Calculated properties

1. Al(OH)₂I·2H₂O (C2/c, #15): r2SCAN+rVV10 calculated rate of change of the minimum vertical gap with the natural logarithm of volume -1.41 eV, bulk modulus 20.4 GPa
2. Na₂AuSb (Cmcm, #63): r2SCAN+rVV10 calculated rate of change of the minimum vertical gap with the natural logarithm of volume 0.15 eV, bulk modulus 29.8 GPa
3. Sr3O(CO4) (I4/mcm): r²SCAN calculated rate of change of the minimum vertical gap with the natural logarithm of volume 0.19 eV, bulk modulus 106 GPa
4. Pb₂Mn₂O₅ (Pnma, #62): r2SCAN+U calculated rate of change of the minimum vertical gap with the natural logarithm of volume -0.95 eV, fractional change in magnetic moment per fractional change in volume 0.13, bulk modulus 87.0 GPa
5. Cu4ZrSe4 (I-42m): r²SCAN calculated rate of change of the minimum vertical gap with the natural logarithm of volume -2.54 eV, bulk modulus 66.6 GPa
6. CoCr₃(PO₄)₄ (Pm, #6): r2SCAN+U calculated rate of change of the minimum vertical gap with the natural logarithm of volume -1.99 eV, fractional change in magnetic moment per fractional change in volume 0.05, bulk modulus 83.6 GPa
7. FeRuO₄ (I4₁md, #109): r2SCAN+U calculated rate of change of the minimum vertical gap with the natural logarithm of volume 1.02 eV, fractional change in magnetic moment per fractional change in volume 0.55, bulk modulus 212 GPa
8. Mg3Ti2VN6 (P-1): r²SCAN calculated rate of change of the minimum vertical gap with the natural logarithm of volume -1.31 eV, fractional change in magnetic moment per fractional change in volume 1.02, bulk modulus 187 GPa
9. C14H4N2O8Zn2 (P42/mnm): r2SCAN+rVV10 calculated rate of change of the minimum vertical gap with the natural logarithm of volume 0.90 eV, bulk modulus 31.5 GPa
10. C-type aluminium metaphosphate: r²SCAN calculated rate of change of the minimum vertical gap with the natural logarithm of volume -3.22 eV, bulk modulus 68.8 GPa
11. Ag₂HgGeTe₃Se (Cm, #8): r2SCAN+rVV10 calculated rate of change of the minimum vertical gap with the natural logarithm of volume -3.18 eV, bulk modulus 38.1 GPa
12. CuTaO3 (R-3): r²SCAN calculated rate of change of the minimum vertical gap with the natural logarithm of volume 1.30 eV, bulk modulus 86.2 GPa
13. BiIn₂GaS₆ (P2₁/m, #11): r2SCAN+rVV10 calculated rate of change of the minimum vertical gap with the natural logarithm of volume -0.23 eV, bulk modulus 41.4 GPa
14. SnICl (Pnma, #62): r2SCAN+rVV10 calculated rate of change of the minimum vertical gap with the natural logarithm of volume 0.45 eV, bulk modulus 15.2 GPa
15. SrVH₂O (I4/mcm, #140): r²SCAN calculated rate of change of the minimum vertical gap with the natural logarithm of volume 1.71 eV, fractional change in magnetic moment per fractional change in volume 0.25, bulk modulus 97.9 GPa
16. CdV2O4 (I41/a): r2SCAN+U calculated rate of change of the minimum vertical gap with the natural logarithm of volume 0.64 eV, fractional change in magnetic moment per fractional change in volume 0.19, bulk modulus 173 GPa